binary-encounter-Bethe (BEB) theory on Hartree-Fock orbitals with an ωB97M-V threshold run on gaseous AlF3(PMe3), name: trifluoro(trimethylphosphine)aluminium (remark: not checked against measurements) finished: electron-impact ionization rate constant (Maxwellian EEDF, Te = 2 eV) = 1.2e-16 m³/s, electron-impact ionization rate constant (Maxwellian EEDF, Te = 3 eV) = 1.3e-15 m³/s, electron-impact ionization rate constant (Maxwellian EEDF, Te = 5 eV) = 1.2e-14 m³/s, electron-impact ionization rate constant (Maxwellian EEDF, Te = 10 eV) = 8e-14 m³/s
binary-encounter-Bethe (BEB) theory on Hartree-Fock orbitals with an ωB97M-V threshold run on gaseous GeH2Cl, name: chlorogermyl radical (remark: not checked against measurements) finished: electron-impact ionization rate constant (Maxwellian EEDF, Te = 2 eV) = 2.6e-16 m³/s, electron-impact ionization rate constant (Maxwellian EEDF, Te = 3 eV) = 1.9e-15 m³/s, electron-impact ionization rate constant (Maxwellian EEDF, Te = 5 eV) = 1.2e-14 m³/s, electron-impact ionization rate constant (Maxwellian EEDF, Te = 10 eV) = 5.8e-14 m³/s
binary-encounter-Bethe (BEB) theory on Hartree-Fock orbitals with an ωB97M-V threshold run on gaseous TaO2F, name: fluorodioxotantalum (remark: not checked against measurements; Hartree-Fock's electronic state may differ from DFT's) finished: electron-impact ionization rate constant (Maxwellian EEDF, Te = 2 eV) = 7.9e-17 m³/s, electron-impact ionization rate constant (Maxwellian EEDF, Te = 3 eV) = 8.4e-16 m³/s, electron-impact ionization rate constant (Maxwellian EEDF, Te = 5 eV) = 6.8e-15 m³/s, electron-impact ionization rate constant (Maxwellian EEDF, Te = 10 eV) = 4.2e-14 m³/s
binary-encounter-Bethe (BEB) theory on Hartree-Fock orbitals with an ωB97M-V threshold run on gaseous CHCl=CHCl, name: (Z)-1,2-dichloroethylene (remark: not checked against measurements) finished: electron-impact ionization rate constant (Maxwellian EEDF, Te = 2 eV) = 2.3e-16 m³/s, electron-impact ionization rate constant (Maxwellian EEDF, Te = 3 eV) = 1.9e-15 m³/s, electron-impact ionization rate constant (Maxwellian EEDF, Te = 5 eV) = 1.3e-14 m³/s, electron-impact ionization rate constant (Maxwellian EEDF, Te = 10 eV) = 7e-14 m³/s
binary-encounter-Bethe (BEB) theory on Hartree-Fock orbitals with an ωB97M-V threshold run on gaseous RhMe, name: methylrhodium (remark: not checked against measurements; Hartree-Fock's electronic state may differ from DFT's; a ground state's spin is unsure) finished: electron-impact ionization rate constant (Maxwellian EEDF, Te = 2 eV) = 5.2e-16 m³/s, electron-impact ionization rate constant (Maxwellian EEDF, Te = 3 eV) = 3.2e-15 m³/s, electron-impact ionization rate constant (Maxwellian EEDF, Te = 5 eV) = 1.7e-14 m³/s, electron-impact ionization rate constant (Maxwellian EEDF, Te = 10 eV) = 7.5e-14 m³/s
binary-encounter-Bethe (BEB) theory on Hartree-Fock orbitals with an ωB97M-V threshold run on gaseous VOF2, name: difluorooxovanadium (remark: not checked against measurements; its ionization threshold is unsure; Hartree-Fock's electronic state may differ from DFT's) finished: electron-impact ionization rate constant (Maxwellian EEDF, Te = 2 eV) = 2.2e-17 m³/s, electron-impact ionization rate constant (Maxwellian EEDF, Te = 3 eV) = 2.8e-16 m³/s, electron-impact ionization rate constant (Maxwellian EEDF, Te = 5 eV) = 3e-15 m³/s, electron-impact ionization rate constant (Maxwellian EEDF, Te = 10 eV) = 2.4e-14 m³/s
binary-encounter-Bethe (BEB) theory on Hartree-Fock orbitals with an ωB97M-V threshold run on gaseous Si(NEt2), name: (diethylamido)silicon (remark: not checked against measurements) finished: electron-impact ionization rate constant (Maxwellian EEDF, Te = 2 eV) = 1.6e-15 m³/s, electron-impact ionization rate constant (Maxwellian EEDF, Te = 3 eV) = 7.2e-15 m³/s, electron-impact ionization rate constant (Maxwellian EEDF, Te = 5 eV) = 3.1e-14 m³/s, electron-impact ionization rate constant (Maxwellian EEDF, Te = 10 eV) = 1.3e-13 m³/s
binary-encounter-Bethe (BEB) theory on Hartree-Fock orbitals with an ωB97M-V threshold run on gaseous PH(iPr), name: hydrido(isopropyl)phosphorus (remark: not checked against measurements) finished: electron-impact ionization rate constant (Maxwellian EEDF, Te = 2 eV) = 4e-16 m³/s, electron-impact ionization rate constant (Maxwellian EEDF, Te = 3 eV) = 2.9e-15 m³/s, electron-impact ionization rate constant (Maxwellian EEDF, Te = 5 eV) = 1.7e-14 m³/s, electron-impact ionization rate constant (Maxwellian EEDF, Te = 10 eV) = 8.7e-14 m³/s
binary-encounter-Bethe (BEB) theory on Hartree-Fock orbitals with an ωB97M-V threshold run on gaseous CH2SiMe3, name: trimethylsilylmethyl radical (remark: not checked against measurements) finished: electron-impact ionization rate constant (Maxwellian EEDF, Te = 2 eV) = 3e-16 m³/s, electron-impact ionization rate constant (Maxwellian EEDF, Te = 3 eV) = 2.5e-15 m³/s, electron-impact ionization rate constant (Maxwellian EEDF, Te = 5 eV) = 1.8e-14 m³/s, electron-impact ionization rate constant (Maxwellian EEDF, Te = 10 eV) = 9.8e-14 m³/s
binary-encounter-Bethe (BEB) theory on Hartree-Fock orbitals with an ωB97M-V threshold run on gaseous TaCl3Br, name: bromotrichlorotantalum (remark: not checked against measurements; Hartree-Fock's electronic state may differ from DFT's) finished: electron-impact ionization rate constant (Maxwellian EEDF, Te = 2 eV) = 4.2e-16 m³/s, electron-impact ionization rate constant (Maxwellian EEDF, Te = 3 eV) = 3.2e-15 m³/s, electron-impact ionization rate constant (Maxwellian EEDF, Te = 5 eV) = 2.2e-14 m³/s, electron-impact ionization rate constant (Maxwellian EEDF, Te = 10 eV) = 1.2e-13 m³/s
binary-encounter-Bethe (BEB) theory on Hartree-Fock orbitals with an ωB97M-V threshold run on gaseous SiF2(NH2), name: amidodifluorosilicon (remark: not checked against measurements) finished: electron-impact ionization rate constant (Maxwellian EEDF, Te = 2 eV) = 1.5e-16 m³/s, electron-impact ionization rate constant (Maxwellian EEDF, Te = 3 eV) = 1.1e-15 m³/s, electron-impact ionization rate constant (Maxwellian EEDF, Te = 5 eV) = 6.5e-15 m³/s, electron-impact ionization rate constant (Maxwellian EEDF, Te = 10 eV) = 3.7e-14 m³/s
binary-encounter-Bethe (BEB) theory on Hartree-Fock orbitals with an ωB97M-V threshold run on gaseous CuHCl, name: chlorohydridocopper (remark: not checked against measurements; Hartree-Fock's electronic state may differ from DFT's) finished: electron-impact ionization rate constant (Maxwellian EEDF, Te = 2 eV) = 2.1e-16 m³/s, electron-impact ionization rate constant (Maxwellian EEDF, Te = 3 eV) = 1.8e-15 m³/s, electron-impact ionization rate constant (Maxwellian EEDF, Te = 5 eV) = 1.1e-14 m³/s, electron-impact ionization rate constant (Maxwellian EEDF, Te = 10 eV) = 5.4e-14 m³/s
binary-encounter-Bethe (BEB) theory on Hartree-Fock orbitals with an ωB97M-V threshold run on gaseous RhCp(CO)(SMe2), name: carbonyl(cyclopentadienyl)(dimethyl sulfide)rhodium (remark: not checked against measurements; Hartree-Fock's electronic state may differ from DFT's) finished: electron-impact ionization rate constant (Maxwellian EEDF, Te = 2 eV) = 1.6e-15 m³/s, electron-impact ionization rate constant (Maxwellian EEDF, Te = 3 eV) = 8.6e-15 m³/s, electron-impact ionization rate constant (Maxwellian EEDF, Te = 5 eV) = 4.4e-14 m³/s, electron-impact ionization rate constant (Maxwellian EEDF, Te = 10 eV) = 2e-13 m³/s
binary-encounter-Bethe (BEB) theory on Hartree-Fock orbitals with an ωB97M-V threshold run on gaseous Cu(O2CH), name: (formato)copper (remark: not checked against measurements; its ionization threshold is unsure; Hartree-Fock's electronic state may differ from DFT's) finished: electron-impact ionization rate constant (Maxwellian EEDF, Te = 2 eV) = 1.3e-16 m³/s, electron-impact ionization rate constant (Maxwellian EEDF, Te = 3 eV) = 1.1e-15 m³/s, electron-impact ionization rate constant (Maxwellian EEDF, Te = 5 eV) = 7.6e-15 m³/s, electron-impact ionization rate constant (Maxwellian EEDF, Te = 10 eV) = 4.3e-14 m³/s
binary-encounter-Bethe (BEB) theory on Hartree-Fock orbitals with an ωB97M-V threshold run on gaseous W(C6H6)(CO)2, name: (benzene)dicarbonyltungsten (remark: not checked against measurements; Hartree-Fock's electronic state may differ from DFT's) finished: electron-impact ionization rate constant (Maxwellian EEDF, Te = 2 eV) = 2.5e-15 m³/s, electron-impact ionization rate constant (Maxwellian EEDF, Te = 3 eV) = 1.2e-14 m³/s, electron-impact ionization rate constant (Maxwellian EEDF, Te = 5 eV) = 4.9e-14 m³/s, electron-impact ionization rate constant (Maxwellian EEDF, Te = 10 eV) = 1.9e-13 m³/s
binary-encounter-Bethe (BEB) theory on Hartree-Fock orbitals with an ωB97M-V threshold run on gaseous AlH2F, name: fluorodihydridoaluminium (remark: not checked against measurements) finished: electron-impact ionization rate constant (Maxwellian EEDF, Te = 2 eV) = 6.5e-17 m³/s, electron-impact ionization rate constant (Maxwellian EEDF, Te = 3 eV) = 6.7e-16 m³/s, electron-impact ionization rate constant (Maxwellian EEDF, Te = 5 eV) = 5.1e-15 m³/s, electron-impact ionization rate constant (Maxwellian EEDF, Te = 10 eV) = 2.9e-14 m³/s